DFT (PBE) gives MoCrSi₂ (P2₁, #4) an average DOS within approximately ±0.2 eV of the Fermi level of 0.777 states/eV per atom, a spin polarization near E_F of 14.35 % and a largest local magnetic moment (spin contribution) of 1.060 μB.
DFT (PBE) predicts that the MnP-type nickel monosilicide (001) surface (Pnma, #62) (5.6 Å film) has an average DOS within approximately ±0.2 eV of the Fermi level of 0.658 states/eV per atom.
DFT (PBE) gives a (112̄0) slab of PdAu (about 7 Å thick ({110} on the underlying cubic axes)) (remark: doubtful) an average DOS within approximately ±0.2 eV of the Fermi level of 0.768 states/eV per atom.
DFT (LDA) gives the NaMoO₂ (112̄0) surface (R3̄m, #166) (4.2 Å film) an average DOS within approximately ±0.2 eV of the Fermi level of 0.572 states/eV per atom.
DFT (PBE) predicts that the Nb₄TiN₅ (110) surface (I4/mmm, #139) (4.4 Å film) has an average DOS within approximately ±0.2 eV of the Fermi level of 0.608 states/eV per atom.
DFT (PBEsol) predicts that the LiLu₂Pt (110) surface (Fm3̄m, #225) (9.6 Å film) has an average DOS within approximately ±0.2 eV of the Fermi level of 0.860 states/eV per atom.
DFT (PBE) predicts that the (110) surface of LaNiSi (I41md) (7.4 Å film) has an average DOS within approximately ±0.2 eV of the Fermi level of 0.704 states/eV per atom.
DFT (r2SCAN) gives the (11-20) surface of CoAuTl2Al2 (R-3m) (8.4 Å film) an average DOS within approximately ±0.2 eV of the Fermi level of 0.587 states/eV per atom.
DFT (PBEsol) predicts that the TaMo (100) surface (Cmmm, #65) (6.4 Å film) has an average DOS within approximately ±0.2 eV of the Fermi level of 1.774 states/eV per atom.
optB88-vdW predicts that C54 TiGe2 (Fddd) has an average DOS within approximately ±0.2 eV of the Fermi level of 0.367 states/eV per atom.
DFT (LDA) gives CrTiHfN3 (I4mm) an average DOS within approximately ±0.2 eV of the Fermi level of 0.359 states/eV per atom, a spin polarization near E_F of -7.35 % and a largest local magnetic moment (spin contribution) of 2.127 μB.
DFT (r2SCAN) gives the RuNiGe₂ (110) surface (P4/mmm, #123) (4.3 Å film) an average DOS within approximately ±0.2 eV of the Fermi level of 0.585 states/eV per atom.
DFT (PBEsol) predicts that the FeCoNi (100) surface (I4mm, #107) (4.9 Å film) has an average DOS within approximately ±0.2 eV of the Fermi level of 1.234 states/eV per atom, a spin polarization near E_F of -70.23 % and a largest local magnetic moment (spin contribution) of 2.810 μB.
DFT (r2SCAN) predicts that the LaCo₂Ge₂ (101) surface (I4/mmm, #139) (11.4 Å film) has an average DOS within approximately ±0.2 eV of the Fermi level of 0.839 states/eV per atom.
DFT (LDA) predicts that a sheet of CoCrS2Br2 (Pmm2) (2 layers) (remark: doubtful) has an average DOS within approximately ±0.2 eV of the Fermi level of 0.309 states/eV per atom and a spin polarization near E_F of 17.88 %.
DFT (PBEsol) gives a freestanding sheet of HfSeTe (P3m1, #156) (2 layers) an average DOS within approximately ±0.2 eV of the Fermi level of 0.188 states/eV per atom.
DFT (PBEsol) gives the ZrTiSi₂ (010) surface (P2₁/m, #11) (5.6 Å film) an average DOS within approximately ±0.2 eV of the Fermi level of 0.539 states/eV per atom.
DFT (PBEsol) gives Ti₂SiGe (P6̄m2, #187) (remark: doubtful) an average DOS within approximately ±0.2 eV of the Fermi level of 0.485 states/eV per atom.
DFT (LDA) predicts that the γ-MoNi₃ (100) surface (6.2 Å film) has an average DOS within approximately ±0.2 eV of the Fermi level of 0.966 states/eV per atom.
DFT (PBEsol) predicts that the CoCuSn₂ (101̄0) surface (P3̄m1, #164) (13.8 Å film) has an average DOS within approximately ±0.2 eV of the Fermi level of 0.687 states/eV per atom.
DFT (LDA) gives the (100) surface of HfTi5N6 (C2/m) (4.5 Å film) an average DOS within approximately ±0.2 eV of the Fermi level of 0.492 states/eV per atom.
DFT (PBEsol) predicts that the PdPtTe₂ (112̄0) surface (P3̄m1, #164) (6.3 Å film) has an average DOS within approximately ±0.2 eV of the Fermi level of 0.463 states/eV per atom.
DFT (PBEsol) predicts that the VPtSi (110) surface (F4̄3m, #216) (4.1 Å film) (remark: doubtful) has an average DOS within approximately ±0.2 eV of the Fermi level of 0.486 states/eV per atom and a spin polarization near E_F of 29.89 %.
DFT (r2SCAN) gives purple plague (AuAl2) (Fm-3m) an average DOS within approximately ±0.2 eV of the Fermi level of 0.294 states/eV per atom and an average Fermi velocity of 11.22 10⁵ m/s.